DFT results

Compound & Symmetry & Theory & Enthalpy of formation [eV per atom] \\
\hline
Li$_{5}$O$_{6}$Rb & Imm2 & DFT (r2SCAN) & -1.38 \\